With r²SCAN, we obtain for La2GaGe3 [Fmmm] a Bader volume averaged over La sites of 23.7 Å3, a Bader volume averaged over Ga sites of 21.5 Å3 and a Bader volume averaged over Ge sites of 24.7 Å3.

With r²SCAN, we obtain for Er10Ru10C19 [Cm] a Bader volume averaged over Er sites of 13.4 Å3, a Bader volume averaged over Ru sites of 16.1 Å3 and a Bader volume averaged over C sites of 10.1 Å3.

Calculations on SrPb5Te6 [C2/m] with r2SCAN+rVV10 yield a Bader volume averaged over Sr sites of 20.5 Å3, a Bader volume averaged over Pb sites of 27.8 Å3 and a Bader volume averaged over Te sites of 42.9 Å3.

With r²SCAN, we obtain for CrAl5 [P6322] a Bader volume averaged over Cr sites of 15.6 Å3 and a Bader volume averaged over Al sites of 14.8 Å3.

Calculations on LaYMg2 [P4/mmm] with r²SCAN yield a Bader volume averaged over La sites of 32.5 Å3, a Bader volume averaged over Y sites of 24.6 Å3 and a Bader volume averaged over Mg sites of 30.5 Å3.

With r2SCAN+rVV10, we obtain for Ta3MoS8 [Cm] a Bader volume averaged over Ta sites of 12.4 Å3, a Bader volume averaged over Mo sites of 13.1 Å3 and a Bader volume averaged over S sites of 22.5 Å3.

With r2SCAN+rVV10, we obtain for ZrTiBi4 [I422] a Bader volume averaged over Zr sites of 16.5 Å3, a Bader volume averaged over Ti sites of 13.5 Å3 and a Bader volume averaged over Bi sites of 30.2 Å3.

Calculations on huntite-type gadolinium aluminum borate with r²SCAN yield a Bader volume averaged over Gd sites of 14.1 Å3, a Bader volume averaged over Al sites of 3.2 Å3, a Bader volume averaged over B sites of 1.4 Å3 and a Bader volume averaged over O sites of 12.7 Å3.

With r²SCAN, we obtain for Sr2Pd3AgSn4 [P-4m2] a Bader volume averaged over Sr sites of 19.9 Å3, a Bader volume averaged over Pd sites of 24.7 Å3, a Bader volume averaged over Ag sites of 22.8 Å3 and a Bader volume averaged over Sn sites of 25.1 Å3.

With r²SCAN, we obtain for Sc8Ga2Bi [C2/m] a Bader volume averaged over Sc sites of 17.0 Å3, a Bader volume averaged over Ga sites of 33.1 Å3 and a Bader volume averaged over Bi sites of 41.7 Å3.

With r²SCAN, we obtain for PdAu2 [R-3m] a Bader volume averaged over Pd sites of 15.5 Å3 and a Bader volume averaged over Au sites of 17.2 Å3.

With r²SCAN, we obtain for Mn4CrS8 [R-3m] a Bader volume averaged over Mn sites of 9.6 Å3, a Bader volume averaged over Cr sites of 9.9 Å3 and a Bader volume averaged over S sites of 23.8 Å3.

Calculations on Sr2Cu5Si3 [Ibam] with r²SCAN yield a Bader volume averaged over Sr sites of 17.2 Å3, a Bader volume averaged over Cu sites of 16.1 Å3 and a Bader volume averaged over Si sites of 19.3 Å3.

With r²SCAN, we obtain for Ce2NbReN6 [P21/c] a Bader volume averaged over Ce sites of 16.0 Å3, a Bader volume averaged over Nb sites of 9.6 Å3, a Bader volume averaged over Re sites of 10.1 Å3 and a Bader volume averaged over N sites of 11.8 Å3.

Calculations on NdNiGa2 [Cmmm] with r²SCAN yield a Bader volume averaged over Nd sites of 20.4 Å3, a Bader volume averaged over Ni sites of 15.8 Å3 and a Bader volume averaged over Ga sites of 19.7 Å3.

With r²SCAN, we obtain for CaPd9In2 [P4/mmm] a Bader volume averaged over Ca sites of 11.4 Å3, a Bader volume averaged over Pd sites of 17.3 Å3 and a Bader volume averaged over In sites of 14.5 Å3.